First-principles data

crystal & case & functional & remark & oxygen-17 quadrupolar coupling C_Q [MHz] & quadrupolar asymmetry \\
\hline
amorphous InGaZnO$_{4}$ & O atom (of a hydroxyl; neighbours Ga at 1.98 Å (which has 5 O), In at 2.20 Å (6 O), Zn at 2.30 Å (5 O); H at 0.969 Å; 0.97 Å from the defect) at interstitial H (charge +1; as a hydroxyl; nearest metals Zn at 2.5 Å, Ga at 2.5 Å, In at 2.6 Å, Zn at 2.6 Å and In at 2.9 Å) & HSE06 on r2SCAN geometries & such values missed their lab check; a learned potential made the glass; includes a lasting rearrangement of the glass & -6.16 & 0.55 \\